First-principles data

formula & symmetry & case & method & remark & result \\
\hline
TaZr3Si3Ge & Pm & - & DFT-PBEsol & - & mean distance from the Zr site to its 12 nearest neighbours 3.006 Å \\
sodium manganese dioxide & P2/c, #13 & - & DFT-PBEsol & - & shortest distance from Na to its first shell of neighbours 2.326 Å; longest distance from Na to its first shell of neighbours 2.409 Å \\
LiGe$_2$C$_4$ & Amm2, #38 & - & PET-OMAD-S (machine-learned potential) & doubtful: it relaxed to a cell whose proportions differ from the given one's by over 8% & volume 11.6 Å³ per atom \\
NbNO & I41md & at 16 GPa & GLLB-SC & - & mean electron effective mass 0.43 electron masses \\
AuInCu$_6$S$_4$ & R-3, #148 & - & PET-OMAD-S (machine-learned potential) & - & elastic constant C11 91.67 GPa; elastic constant C12 59.13 GPa; elastic constant C13 45.83 GPa; elastic constant C33 57.30 GPa; elastic constant C44 0.17 GPa \\
titanium aluminide & Pm-3m, #221 & on the lattice of ScAl & DFT-PBE & - & density of states within about 0.2 eV of the Fermi level 1.443 states/eV per atom; mean Fermi velocity 2.436 10⁵ m/s \\
Cu$_2$AgNi & R3m, #160 & +1% uniaxial strain along [0001] & EAM (force field) & - & volume 13.4 Å³ per atom \\
Sn$_3$Ge$_5$Si$_4$ & P3m1, #156 & - & DFT-PBEsol & - & volume 24.5 Å³ per atom \\
NiCoFe$_2$ & P4/mmm, #123 & +1% uniaxial strain along [001], other dimensions held & DFT-PBE & - & calculated band gap 0.00 eV \\
Pb3SnTi2O9 & Cm & - & DFT (LDA) & - & volume 12.4 Å³ per atom \\
TiAlPbLaO$_6$ & P4$_2$/mmc, #131 & -3% biaxial strain in the (001) plane, other dimensions held & DFT-r2SCAN & - & mean distance to the nearest neighbour 2.027 Å; shortest distance from Ti to its first shell of neighbours 1.895 Å; longest distance from Ti to its first shell of neighbours 1.947 Å \\
PtCo$_2$Fe & C2/m, #12 & - & DFT-PBEsol & - & density of states within about 0.2 eV of the Fermi level 1.235 states/eV per atom; mean Fermi velocity 2.561 10⁵ m/s; spin polarisation near the Fermi level -73.88 %; largest spin moment on one atom 2.703 μB \\